Simulation summary

Fe4Ni in C2/m, (100) plane strained biaxially by +3% by PET-OMat-S (machine-learned potential) → V/N 12 Å3/atom
HfSn2GeO8 in Pmmm, (100) plane strained biaxially by +0.8% by MACE-MPA-0 (machine-learned potential) → V/N 12 Å3/atom